Computed values

When F on Te's site in zinc-blende CdTe (F-43m) (charge +1, atom: Cd with 3 Te at 2.76 Å, 4.1 Å from the defect) is calculated with HSE06 ΔSCF on r²SCAN geometries (remark: such values missed their lab check, which had only other elements), the core-level Cd 3d binding-energy shift (relative to the perfect crystal) is 0.74 eV.